First-principles data

We ran r2SCAN meta-GGA on triclinic Ti3Au3Zn3Al2Ga (P-1) (P-1 ordered phase, 56% dissimilar pairs) and found that its ΔHf is -0.4 eV per atom. We ran HSE06 hybrid DFT on tetragonal LaAgSbF (P4/nmm) and found that its calculated bandgap is 0.2 eV. When Zn4SSe2Te (Pmm2) is calculated with DFT (PBEsol), the bulk modulus is 63 GPa. When orthorhombic In2Al3As3Sb2 (Imm2) is calculated with DFT (PBEsol), the average volume per atom is 27 A^3/atom.